Compound	System	Theory	Harmonic wavenumber (mode 1 of 3 in ascending order) [cm-1]	Harmonic wavenumber (mode 2 of 3 in ascending order) [cm-1]	Harmonic wavenumber (mode 3 of 3 in ascending order) [cm-1]
gaseous GeFI⁺	doublet, cation of: fluoroiodogermylene	ωB97X-D3(BJ)	108	176	747